First-principles data

Crystal & Space group & System & Functional & Remark & Result \\
\hline
Rb$_{2}$LiIrI$_{6}$ & P$\bar{3}$m1 & - & r2SCAN & - & highest Γ-point phonon frequency of the simulation cell 228.1 cm^-1 \\
Ta$_{2}$CoNi$_{3}$ & R$\bar{3}$m & - & mBEEF & - & average volume per atom 12 Å^3/atom \\
BaPbI & R$\bar{3}$m & uniaxial strain ∥ [11$\bar{2}$0]: +3% & MACE-MPA-0+D3(BJ) (machine-learned potential) & without LO-TO splitting & top zone-centre optical mode 114 cm^-1 \\
In$_{2}$ICl & C2/m & - & HSE06 & doubtful: it includes the strain energy of another functional's geometry & ΔE$_{f}$ -0.7 eV atom⁻¹ \\
Li$_{2}$BiSbSe$_{4}$ & P2/m & - & TASK & - & effective mass of electrons 0.26 m_0 \\
HgBe$_{4}$S$_{5}$ & I$\bar{4}$m2 & - & r2SCAN & - & effective mass of electrons 0.52 m_0 \\
TaIrRhZn & Imm2 & - & MACE-MPA-0 (machine-learned potential) & - & average volume per atom 15 Å^3/atom \\
Y$_{4}$Ti$_{4}$Ga$_{3}$Ge & I4mm & - & PET-OMat-S (machine-learned potential) & - & average volume per atom 22 Å^3/atom \\